Calculated properties

non-crystalline InGaZnO$_4$ formed by cooling at 270 kelvin per picosecond, Zn atom (bonded to 4 O at 1.89 to 2.06 Å), quenched structure 8, no defects / r2SCAN meta-GGA (remark: such values missed their lab check; a learned potential made the glass) / ⁶⁷Zn NMR quadrupolar coupling parameter C_Q -23.6 MHz / EFG asymmetry parameter η 0.45
amorphous multicomponent oxide with In, Ga and Zn cations in a mole ratio of 2:1:2, Zn atom (bonded to 4 O at 1.85 to 2.05 Å), quenched structure 2, no defects / HSE06 on r2SCAN geometries (remark: such values missed their lab check; a learned potential made the glass) / ⁶⁷Zn NMR quadrupolar coupling parameter C_Q -25.6 MHz
amorphous In-Ga-Zn oxide (In:Ga:Zn = 1:1:2), Zn atom (bonded to 3 O and 1 H; to 4 O without the defect; 1.82 Å from the defect) at an O vacancy holding one H (charge +1; as H on metal; the missing O was bonded to 1 In, 1 Ga and 2 Zn; nearest metals In at 2.0 Å, Zn at 2.3 Å, Zn at 2.4 Å, Ga at 2.7 Å and Zn at 3.5 Å) / LAK on r2SCAN geometries (remark: such values missed their lab check; a learned potential made the glass; includes a lasting rearrangement of the glass) / ⁶⁷Zn NMR quadrupolar coupling parameter C_Q -29.7 MHz
amorphous multicomponent oxide with In, Ga and Zn cations in a mole ratio of 1:3:6, Zn atom (bonded to 5 O; 3.57 Å from the defect) at an O vacancy (charge 0; the missing O was bonded to 2 Ga and 1 Zn; nearest metals Ga at 1.3 Å, Ga at 1.3 Å, Zn at 3.0 Å, Zn at 3.0 Å and Zn at 3.5 Å) / HSE06 on r2SCAN geometries (remark: such values missed their lab check; a learned potential made the glass; includes a lasting rearrangement of the glass) / ⁶⁷Zn NMR quadrupolar coupling parameter C_Q -25.8 MHz
amorphous multicomponent oxide with In, Ga and Zn cations in a mole ratio of 1:1:4, Zn atom (bonded to 4 O at 1.92 to 1.97 Å), quenched structure 1, no defects / r2SCAN with semicore states (remark: such values missed their lab check; a learned potential made the glass) / ⁶⁷Zn NMR quadrupolar coupling parameter C_Q 14.4 MHz
amorphous multicomponent oxide with In, Ga and Zn cations in a mole ratio of 5:1:6, Zn atom (bonded to 5 O at 1.98 to 2.38 Å), quenched structure 1, no defects / r2SCAN meta-GGA (remark: such values missed their lab check; a learned potential made the glass) / ⁶⁷Zn NMR quadrupolar coupling parameter C_Q 18.4 MHz / EFG asymmetry parameter η 0.28
non-crystalline In-Zn oxide of metal composition In:Zn = 1:3, Zn atom (bonded to 4 O; 2.41 Å from the defect) at interstitial H (charge +1; as a hydroxyl; nearest metals Zn at 2.3 Å, Zn at 2.4 Å, Zn at 2.5 Å, Zn at 2.6 Å and Zn at 2.7 Å) / r2SCAN meta-GGA (remark: such values missed their lab check; a learned potential made the glass) / ⁶⁷Zn NMR quadrupolar coupling parameter C_Q 21.9 MHz / EFG asymmetry parameter η 0.36
amorphous multicomponent oxide with In, Ga and Zn cations in a mole ratio of 2:1:1, Zn atom (bonded to 4 O at 1.96 to 2.06 Å), quenched structure 5, no defects / HSE06 on r2SCAN geometries (remark: such values missed their lab check; a learned potential made the glass) / ⁶⁷Zn NMR quadrupolar coupling parameter C_Q -12.8 MHz
non-crystalline In-Zn oxide of metal composition In:Zn = 1:5, Zn atom (bonded to 4 O; 2.92 Å from the defect) at an O vacancy (charge 0; the missing O was bonded to 1 In and 3 Zn; nearest metals Zn at 1.7 Å, Zn at 1.8 Å, Zn at 2.1 Å, In at 2.2 Å and Zn at 2.9 Å) / HSE06 on r2SCAN geometries (remark: such values missed their lab check; a learned potential made the glass; it may ionize in a larger cell) / ⁶⁷Zn NMR quadrupolar coupling parameter C_Q 27.0 MHz
amorphous multicomponent oxide with In, Ga and Zn cations in a mole ratio of 5:1:3, Zn atom (bonded to 4 O; 2.90 Å from the defect) at an O vacancy (charge +2; the missing O was bonded to 3 In; nearest metals In at 2.3 Å, In at 2.6 Å, In at 2.6 Å, Zn at 2.9 Å and In at 2.9 Å) / LAK on r2SCAN geometries (remark: such values missed their lab check; a learned potential made the glass) / ⁶⁷Zn NMR quadrupolar coupling parameter C_Q 42.4 MHz
amorphous Ga-Zn oxide (Ga:Zn = 1:2), Zn atom (neighbours O at 1.85, 1.94 and 2.09 Å; H at 1.83 Å; nearest metal Zn at 2.69 Å; 1.83 Å from the defect) at an O vacancy holding two H (charge +2; as one H on metal and a hydroxyl; the missing O was bonded to 1 Ga and 3 Zn; nearest metals Ga at 1.9 Å, Zn at 1.9 Å, Zn at 2.1 Å, Zn at 2.8 Å and Zn at 3.3 Å) / LAK on r2SCAN geometries (remark: such values missed their lab check; a learned potential made the glass) / ⁶⁷Zn NMR quadrupolar coupling parameter C_Q -35.5 MHz / EFG asymmetry parameter η 0.40